Simulation summary

Task: estimate the DFT-PBE result for the (001) surface of FeB-type TiSi [Pnma] (10.0 Å film).
Answer: mean distance to the nearest neighbour 2.471 Å, distance between the film's outermost nuclei 9.213 Å and shortest distance between two atoms 2.385 Å

Task: estimate the PBE+D3(BJ) result for an ultrathin sheet of BiInSe3 [R3m] (2 monolayers).
Answer: mean distance to the nearest neighbour 2.799 Å, height between the outermost atoms 16.05 Å and mean spacing of the layers 9.361 Å

Q: What does DFT-PBE give for the (11-20) surface of L11 PtCu [R-3m] (8.2 Å film)?
A: The mean distance to the nearest neighbour is 2.611 Å, the distance between the film's outermost nuclei is 6.686 Å and the shortest distance between two atoms is 2.587 Å.

Q: What does PBE+D3(BJ) give for an ultrathin sheet of silver tetrachloroaluminate (AgAlCl4) [C2/m] (2 monolayers)?
A: The mean distance to the nearest neighbour is 2.387 Å, the height between the outermost atoms is 8.426 Å and the mean spacing of the layers is 5.669 Å.

Task: estimate the DFT-PBE result for TiMo2(0 1 0) surface [Fmmm] (slab thickness = 4.6 Å).
Answer: mean distance to the nearest neighbour 2.559 Å, distance between the film's outermost nuclei 2.330 Å and shortest distance between two atoms 2.497 Å

Task: estimate the DFT-PBEsol result for the (101) surface of RhPb2 [I4/mcm] (4.4 Å film).
Answer: mean distance to the nearest neighbour 2.738 Å, distance between the film's outermost nuclei 3.061 Å and shortest distance between two atoms 2.727 Å

Q: What does DFT-PBE give for the (001) surface of NaBiO2 [C2/c] (4.8 Å film)?
A: The mean distance to the nearest neighbour is 2.148 Å, the distance between the film's outermost nuclei is 2.564 Å and the shortest distance between two atoms is 2.044 Å.

Q: What does DFT-PBEsol give for a (1 1 0)-oriented surface of HZO (HfZrO4) [I41/a] (slab thickness = 7.1 Å)?
A: The mean distance to the nearest neighbour is 2.006 Å, the distance between the film's outermost nuclei is 5.656 Å and the shortest distance between two atoms is 1.985 Å.

Task: estimate the DFT-PBEsol result for RhCo(11-20) surface [R-3m] (slab thickness = 6.5 Å).
Answer: mean distance to the nearest neighbour 2.468 Å, distance between the film's outermost nuclei 5.112 Å and shortest distance between two atoms 2.376 Å

Q: What does PBE+D3(BJ) give for a sheet of InP [P4/nmm] (2 layers)?
A: The mean distance to the nearest neighbour is 2.678 Å, the height between the outermost atoms is 7.385 Å and the mean spacing of the layers is 4.350 Å.

Q: What does PBE+D3(BJ) give for an ultrathin sheet of CdI2-type magnesium bromide (1L nanosheet)?
A: The mean distance to the nearest neighbour is 2.675 Å, the height between the outermost atoms is 3.034 Å and the lattice constant a is 3.817 Å.

Q: What does DFT-PBE give for alpha-PbO2-type tin dioxide(1 0 0) surface (slab thickness = 9.6 Å)?
A: The mean distance to the nearest neighbour is 2.039 Å, the distance between the film's outermost nuclei is 9.393 Å and the shortest distance between two atoms is 1.984 Å.

Task: estimate the DFT-PBE result for Nb3Co8(1 0 0) surface [C2/m] (slab thickness = 4.0 Å).
Answer: mean distance to the nearest neighbour 2.407 Å, distance between the film's outermost nuclei 3.155 Å and shortest distance between two atoms 2.364 Å

Q: What does PBE+D3(BJ) give for a sheet of Pt3Se4Te2 [P3m1] (1 layer)?
A: The mean distance to the nearest neighbour is 2.579 Å, the height between the outermost atoms is 12.60 Å and the lattice constant a is 3.854 Å.

Q: What does DFT-PBEsol give for AuCd(11-20) surface [P-6m2] (slab thickness = 10.6 Å)?
A: The mean distance to the nearest neighbour is 2.817 Å, the distance between the film's outermost nuclei is 9.278 Å and the shortest distance between two atoms is 2.759 Å.

Task: estimate the r2SCAN+D3(BJ) result for an ultrathin sheet of alpha-magnesium chloride [R-3m] (3 monolayers).
Answer: mean distance to the nearest neighbour 2.492 Å, height between the outermost atoms 14.45 Å and mean spacing of the layers 5.853 Å